Simulation summary

LAK gives interstitial F in a stack of orthorhombic Hf0.5Zr0.5O2 between TiN(111) electrodes (1.1 Å from the electrode's outer plane at interface 1, 6.3×10¹³ per cm²) (remark: one site in one model; the oxide holds a little charge at the Fermi level; only its sign was checked against measurements) a change in electron barrier height, ΔΦB,n (positive = higher EWF) of -0.01 eV.
PBEsol predicts that substitutional N on the O site in the TiN(001)/m-HfO₂(010)/TiN(001) MIM stack, O-rich by 3.7 per nm² (2.1 Å from the electrode's outer plane at interface 1, at a site bonded to 2 Hf + 1 Ti, 9.4×10¹³ per cm²) (remark: one site in one model; only its sign was checked against measurements) has a change in electron barrier height, ΔΦB,n (positive = higher EWF) of 0.08 eV.